Computed values

optB88-vdW predicts that a (001)-oriented surface of AlGaHf [P4/nmm] (7.0 Å film) (remark: doubtful: it includes the strain energy of another functional's geometry) has a surface energy per unit area of 1.65 J m⁻².
DFT-PBEsol gives a (100)-oriented surface of B2Co2Hf [I4/mmm] (3.4 Å film) a surface energy per unit area of 3.47 J m⁻².
DFT-PBEsol gives a (001)-oriented surface of Ag4Ga5Zn2 [C2/m] (6.3 Å film) a surface energy per unit area of 0.94 J m⁻².
DFT (r2SCAN) predicts that the (110) surface of CaLaPdAu [F-43m] (10.2 Å film) has a surface energy per unit area of 0.80 J m⁻².
DFT-PBEsol gives the (110) surface of ScTi4Ir5 [P4/mmm] (6.2 Å film) a surface energy per unit area of 2.34 J m⁻².
DFT-PBEsol predicts that a (100)-oriented surface of GeLaTi [P4/nmm] (8.2 Å film) has a surface energy per unit area of 1.35 J m⁻².
HISS predicts that the (10-10) surface of Ni5Al [P-62m] (3.7 Å film) (remark: doubtful: it includes the strain energy of another functional's geometry) has a surface energy per unit area of 1.47 J m⁻².
hybrid DFT (HSE06) gives a (11-20)-oriented surface of Al2CuHf2Ni3 [P3m1] (10.2 Å film) (remark: doubtful: it includes the strain energy of another functional's geometry) a surface energy per unit area of 2.24 J m⁻².
WC predicts that a (100)-oriented surface of ordered Rb0.5Li0.5Br [P4/nmm] (10.0 Å film) (remark: doubtful: it includes the strain energy of another functional's geometry) has a surface energy per unit area of 0.15 J m⁻².
AM05 gives a (100)-oriented surface of ordered In0.5Ga0.5As [P-4m2] (10.4 Å film) (remark: doubtful: it includes the strain energy of another functional's geometry) a surface energy per unit area of 0.55 J m⁻².
DFT (r2SCAN) predicts that a (100)-oriented surface of RuSiY [P4/nmm] (6.2 Å film) has a surface energy per unit area of 1.78 J m⁻².
DFT-PBEsol predicts that a (10-10)-oriented surface of GaIr3Y2 [P6_3/mmc] (9.5 Å film) has a surface energy per unit area of 2.11 J m⁻².
DFT (r2SCAN) gives the (10-10) surface of GdOs2 [P63/mmc] (4.6 Å film) a surface energy per unit area of 2.12 J m⁻².
DFT-PBEsol gives a (11-20)-oriented surface of Br6K3La [R-3] (4.1 Å film) a surface energy per unit area of 0.24 J m⁻².
r2SCAN+SOC gives a (100)-oriented surface of PdSb2Ti5 [I4/mcm] (10.4 Å film) (remark: doubtful: it includes the strain energy of another functional's geometry) a surface energy per unit area of 1.49 J m⁻².
hybrid DFT (HSE06) predicts that a (110)-oriented surface of AuTiZr2 [P4/mmm] (8.8 Å film) (remark: doubtful: it includes the strain energy of another functional's geometry) has a surface energy per unit area of 1.67 J m⁻².